DFT results

Within r2SCAN meta-GGA, Pb replacing Sn (site 2 of 3) in LuMn6Sn6 (P6/mmm, No. 191) (site fraction 1/18) is found to have a substitution energy E_sub of 0.41 eV.

Ta replacing Nb (15-fold site) in Nb4Cu3 (Cmmm, No. 65) (site fraction 1/16) was studied in r²SCAN+D3(BJ)-ATM+SOC (remark: doubtful: it includes the strain energy of another functional's geometry), where its substitution energy E_sub equals -0.05 eV.

Within r2SCAN meta-GGA, Cd substituting for In in HInO2 (P213) (1 in 8) is found to have a substitution energy E_sub of 3.26 eV.

Br substituting for Ge (site 2 of 2) in 4H-Ge (P63/mmc) (1 in 32) was studied in HSE06 hybrid DFT (remark: doubtful: the cell, or its vacuum, may be too small for this result), where its substitution energy E_sub equals 1.93 eV.

Lu substituting for Sc (8-fold site) in Sc3PtNi2 (P4/mmm) (1 in 12) was studied in HSE06 hybrid DFT, where its substitution energy E_sub equals 0.17 eV.

Within BEEF-vdW, Rb replacing Ba (5-fold site) in Ba5Al6 (P-6m2, No. 187) (site fraction 1/15) (remark: doubtful: it includes the strain energy of another functional's geometry) is found to have a substitution energy E_sub of 1.11 eV.

Within r2SCAN meta-GGA, Zn replacing Al (8-fold site) in LaPt4Al3 (R-3m, No. 166) (site fraction 1/21) is found to have a substitution energy E_sub of 1.05 eV.

Cu substituting for Si in ZnSiO3 (Ibam) (1 in 8) was studied in r2SCAN meta-GGA (remark: doubtful: it includes the strain energy of another functional's geometry), where its substitution energy E_sub equals 10.13 eV.

Hg replacing In in ordered In0.5Ga0.5Sb (C222, No. 21) (site fraction 1/8) was studied in vdW-DF-cx (remark: doubtful: it includes the strain energy of another functional's geometry), where its substitution energy E_sub equals -0.06 eV.

Within MS-PBEl, Cu replacing Zn in Au3Ag2Zn2 (C2/m, No. 12) (site fraction 1/8) (remark: doubtful: it includes the strain energy of another functional's geometry) is found to have a substitution energy E_sub of 0.43 eV.

Br replacing O in β-beryllium oxide (site fraction 1/32) was studied in DFT (PBEsol), where its substitution energy E_sub equals 10.93 eV.

Zr replacing Sc (14-fold site) in Sc4Pt2NiZn (R-3m, No. 166) (site fraction 1/16) was studied in r2SCAN meta-GGA, where its substitution energy E_sub equals 0.54 eV.